Simulation summary

rutile TiO2 (P42/mnm), Os on Ti's site, charge +2, spin 1, about C2h symmetry, nucleus: Ti with 6 O at 1.92 to 2.01 Å, 3.6 Å from the atom with the most spin, mean of 2 alike; DFT-HSE06 (remark: hardly checked against measurements for such a metal); isotropic ⁴⁷Ti hyperfine coupling a: -1.10 MHz; axial ⁴⁷Ti hyperfine coupling b (A∥ = a + 2b): -0.21 MHz